Calculated properties

tetragonal Cd2SnGeP4 [I-4] | r2SCAN meta-GGA | second-order elastic constant C16: 0.4 GPa
orthorhombic KInBr4 [Pnna] | r2SCAN+rVV10 | second-order elastic constant C11: 27.2 GPa | second-order elastic constant C12: 10.1 GPa | second-order elastic constant C13: 9.0 GPa | second-order elastic constant C22: 20.3 GPa | second-order elastic constant C23: 7.8 GPa | second-order elastic constant C33: 24.1 GPa
triclinic La2MnCrO6 [P-1] | r2SCAN+U | second-order elastic constant C45: -1.8 GPa | second-order elastic constant C46: -1.8 GPa | second-order elastic constant C56: 5.6 GPa
tetragonal AgIn3Sb2Te2 [P-4m2] | r2SCAN+rVV10 | second-order elastic constant C11: 73.8 GPa | second-order elastic constant C12: 23.9 GPa | second-order elastic constant C13: 37.4 GPa | second-order elastic constant C33: 59.4 GPa | second-order elastic constant C44: 22.2 GPa | second-order elastic constant C66: 11.1 GPa
monoclinic Y6SiTe5 [C2/m] | r2SCAN+rVV10 | second-order elastic constant C44: 51.7 GPa | second-order elastic constant C55: 51.4 GPa | second-order elastic constant C66: 36.7 GPa | second-order elastic constant C15: -18.3 GPa | second-order elastic constant C25: 18.8 GPa | second-order elastic constant C35: 1.4 GPa
half-Heusler ScPdSb [F-43m] | r2SCAN meta-GGA | second-order elastic constant C11: 161 GPa | second-order elastic constant C12: 82.7 GPa | second-order elastic constant C44: 60.2 GPa
Zn5Al3 [R-3m] | r2SCAN meta-GGA | second-order elastic constant C11: 115 GPa | second-order elastic constant C12: 55.3 GPa | second-order elastic constant C13: 83.8 GPa | second-order elastic constant C33: 122 GPa | second-order elastic constant C44: 57.5 GPa | second-order elastic constant C14: -20.0 GPa
tetragonal La2Co3RhAs4 [P-4m2] | r2SCAN meta-GGA | second-order elastic constant C11: 221 GPa | second-order elastic constant C12: 74.1 GPa | second-order elastic constant C13: 91.3 GPa | second-order elastic constant C33: 221 GPa | second-order elastic constant C44: 81.7 GPa | second-order elastic constant C66: 48.0 GPa